{"compound": "S3 Se1 Sn2", "system": "two-dimensional (2D) nanosheet", "method": "DFT-PBE", "remark": "doubtful", "E_vac − E_CBM [eV]": 5.48}
{"compound": "S1 Se1 Sn1 Zn1", "system": "two-dimensional (2D) nanosheet, in-plane uniaxial ε = +2%, ⊥ shortest lattice translation", "method": "DFT-HSE06", "remark": "doubtful", "E_vac − E_CBM [eV]": 4.52}
{"compound": "molybdenum tungsten telluride (MoWTe4)", "system": "two-dimensional (2D) nanosheet", "method": "DFT-r2SCAN", "E_vac − E_CBM [eV]": 3.62}
{"compound": "Hf1 S1 Se1", "system": "two-dimensional (2D) nanosheet, biaxial in-plane strain ε = +1.6%", "method": "HSE06@PBE", "remark": "doubtful", "E_vac − E_CBM [eV]": 4.56}
{"compound": "magnesium tin sulfide (MgSnS2)", "system": "two-dimensional (2D) nanosheet", "method": "DFT (LDA)", "remark": "doubtful", "E_vac − E_CBM [eV]": 4.71}
{"compound": "Bi1 Sb1 Sn1 Te4", "system": "two-dimensional (2D) nanosheet", "method": "DFT-PBEsol", "E_vac − E_CBM [eV]": 4.38}
{"compound": "As1 P1 Se2 Te1", "system": "two-dimensional (2D) nanosheet", "method": "DFT-PBE", "remark": "doubtful", "E_vac − E_CBM [eV]": 4.59}
{"compound": "tin(II) iodide (SnI2)", "system": "two-dimensional (2D) nanosheet", "method": "SCAN", "E_vac − E_CBM [eV]": 3.70}
{"compound": "Pt3 S1 Se4 Te1", "system": "two-dimensional (2D) nanosheet, ε = +1.6% along the shortest lattice translation, zero transverse strain", "method": "DFT-PBE", "remark": "doubtful", "E_vac − E_CBM [eV]": 4.63}
{"compound": "Cd1 Ge1 I4", "system": "two-dimensional (2D) nanosheet", "method": "DFT-HSE06", "E_vac − E_CBM [eV]": 3.48}
{"compound": "Bi2 Sb4 Te9", "system": "two-dimensional (2D) nanosheet, biaxial in-plane strain ε = -2%", "method": "HSE06@PBE", "E_vac − E_CBM [eV]": 3.89}
{"compound": "InGaS2", "system": "sheet, -2% biaxial strain in its plane", "method": "DFT-PBE", "remark": "doubtful", "E_vac − E_CBM [eV]": 4.13}
{"compound": "BP", "system": "sheet", "method": "DFT-r2SCAN", "E_vac − E_CBM [eV]": 4.18}
{"compound": "Ge2 S1 Se1", "system": "two-dimensional (2D) nanosheet, biaxial in-plane strain ε = +2.4%", "method": "DFT-PBE", "E_vac − E_CBM [eV]": 3.47}
{"compound": "molybdenum disulfide (MoS2)", "system": "two-dimensional (2D) nanosheet, biaxial in-plane strain ε = -1.6%", "method": "DFT-PBE", "E_vac − E_CBM [eV]": 3.93}
{"compound": "cadmium zinc chloride (CdZnCl4)", "system": "two-dimensional (2D) nanosheet, biaxial in-plane strain ε = +2.4%", "method": "HSE06@PBE", "E_vac − E_CBM [eV]": 3.75}
{"compound": "Sn2CO2", "system": "sheet", "method": "HSE06@PBE", "E_vac − E_CBM [eV]": 5.82}
{"compound": "indium(III) chloride (InCl3)", "system": "two-dimensional (2D) nanosheet, at the lattice parameters of InBr3", "method": "HSE06@PBE", "E_vac − E_CBM [eV]": 4.45}
{"compound": "S1 Se3 Sn1 Zr1", "system": "two-dimensional (2D) nanosheet", "method": "DFT-HSE06", "remark": "doubtful: the step to a band edge, which was taken from another method's bands, may not hold here", "E_vac − E_CBM [eV]": 6.17}
{"compound": "tungsten disulfide (WS2)", "system": "two-dimensional (2D) nanosheet", "method": "rev-vdW-DF2", "E_vac − E_CBM [eV]": 3.96}
{"compound": "Bi1 Ge1 In1 Te4", "system": "two-dimensional (2D) nanosheet", "method": "PW91", "remark": "doubtful", "E_vac − E_CBM [eV]": 4.95}
{"compound": "W2Te3S", "system": "sheet, -1.5% biaxial strain in its plane", "method": "DFT-PBEsol", "remark": "doubtful", "E_vac − E_CBM [eV]": 3.82}
{"compound": "Br1 I1 Nb1 O1", "system": "two-dimensional (2D) nanosheet, biaxial in-plane strain ε = +1.5%", "method": "LAK", "E_vac − E_CBM [eV]": 4.56}
{"compound": "S1 Se1 Sn1", "system": "two-dimensional (2D) nanosheet, biaxial in-plane strain ε = +1.5%", "method": "PBE+D3", "remark": "doubtful", "E_vac − E_CBM [eV]": 5.24}
{"compound": "magnesium tin oxide (MgSn5O6)", "system": "two-dimensional (2D) nanosheet", "method": "DFT-PBE", "remark": "doubtful", "E_vac − E_CBM [eV]": 2.27}
{"compound": "C2 Sb1 Ta1", "system": "two-dimensional (2D) nanosheet", "method": "rev-vdW-DF2", "remark": "doubtful", "E_vac − E_CBM [eV]": 5.11}
{"compound": "GeBi2SeTe3", "system": "sheet", "method": "DFT-PBEsol", "remark": "doubtful", "E_vac − E_CBM [eV]": 4.98}
{"compound": "platinum disulfide (PtS2)", "system": "two-dimensional (2D) nanosheet", "method": "DFT-HSE06", "E_vac − E_CBM [eV]": 4.41}
{"compound": "Mo1 S3 Se1 W1", "system": "two-dimensional (2D) nanosheet", "method": "DFT (LDA)", "remark": "doubtful", "E_vac − E_CBM [eV]": 3.91}
{"compound": "Ga1 H1 O2", "system": "two-dimensional (2D) nanosheet, at the lattice parameters of AuHO2", "method": "DFT-PBE", "E_vac − E_CBM [eV]": 4.08}
{"compound": "O1 S1 Sn2", "system": "two-dimensional (2D) nanosheet, biaxial in-plane strain ε = -1%", "method": "HSE06@PBE", "remark": "doubtful", "E_vac − E_CBM [eV]": 3.41}
{"compound": "Hg1 P1 S2 Se1", "system": "two-dimensional (2D) nanosheet, at the lattice parameters of HgSbSeS2", "method": "HSE06@PBE", "E_vac − E_CBM [eV]": 4.05}